Task: estimate the HSE06 result for monoclinic TlNbO₄ [P2/c] (remark: doubtful).
Answer: orientationally averaged effective hole mass (harmonic average) 1.386 mₑ

Q: What does PBEsol give for rhombohedral LiGaMn₂O₆ [R3] (FM)?
A: The orientationally averaged effective hole mass (harmonic average) is 2.407 mₑ and the maximum atom-resolved spin moment is 2.746 μB.

Task: estimate the LDA result for hexagonal BaAlBO₃F₂ [P6₃/m] (remark: doubtful).
Answer: orientationally averaged effective hole mass (harmonic average) 4.564 mₑ

Task: estimate the r2SCAN result for ZnBAsO5 [P3121] (remark: doubtful).
Answer: orientationally averaged effective hole mass (harmonic average) 1.635 mₑ

Q: What does rev-vdW-DF2 give for C12H12Cl4N2Pt [P-1] (remark: doubtful)?
A: The orientationally averaged effective hole mass (harmonic average) is 3.830 mₑ.

Task: estimate the PBEsol result for rhombohedral NiNa₂Mn₂O₆ [R3] (remark: doubtful).
Answer: orientationally averaged effective hole mass (harmonic average) 5.589 mₑ

Task: estimate the r2SCAN result for orthorhombic In₂AlP₃ [Imm2] (constrained to the In₂AlAs₃ lattice).
Answer: orientationally averaged effective hole mass (harmonic average) 0.208 mₑ

Q: What does PBEsol give for 2H-BaNiO₃ [P6₃/mmc] (+2% biaxial (0001) strain at constant perpendicular cell length) (remark: doubtful)?
A: The orientationally averaged effective hole mass (harmonic average) is 2.278 mₑ.

Task: estimate the PBEsol result for trigonal Ca₃Al₃Si₂TaO₁₄ [P321] (remark: doubtful).
Answer: orientationally averaged effective hole mass (harmonic average) 2.926 mₑ

Q: What does r²SCAN+D3(BJ) give for triclinic C₇H₇ClO₄ [P1̄] (remark: doubtful)?
A: The orientationally averaged effective hole mass (harmonic average) is 5.164 mₑ.

Q: What does r²SCAN+D4 give for gamma-MgH2 [Pbcn] (-0.8% uniaxial strain along [010])?
A: The orientationally averaged effective hole mass (harmonic average) is 1.134 mₑ, the strain energy per atom is 0.198 meV/atom and the σ_uniaxial (tensile > 0) is -0.645 GPa.

Q: What does r²SCAN+rVV10 give for CAsF5N2OTe2 [P21/c] (remark: doubtful)?
A: The orientationally averaged effective hole mass (harmonic average) is 3.166 mₑ.

Task: estimate the rVV10 result for orthorhombic C₃H₃BrO₂ [Cmc2₁] (external pressure of 4 GPa).
Answer: orientationally averaged effective hole mass (harmonic average) 2.795 mₑ and median optical excitation energy 7.503 eV

Task: estimate the r2SCAN result for tetragonal K₃Na₂AuO₂Te [P4̄m2] (-2% biaxial strain parallel to (001)).
Answer: orientationally averaged effective hole mass (harmonic average) 1.463 mₑ, strain energy per atom 3.955 meV/atom and direction-averaged in-plane stress σ_ip (positive for tension) -1.230 GPa

Q: What does PBEsol give for monoclinic Sr₂LaTaO₆ [C2/m] (-3% biaxial (001) strain at constant perpendicular cell length)?
A: The orientationally averaged effective hole mass (harmonic average) is 3.112 mₑ, the strain energy per atom is 25.71 meV/atom and the direction-averaged in-plane stress σ_ip (positive for tension) is -9.374 GPa.

Task: estimate the r²SCAN+rVV10 result for C4H12F4O2S2Pb2 [P-1] (at 4.5 GPa).
Answer: orientationally averaged effective hole mass (harmonic average) 3.138 mₑ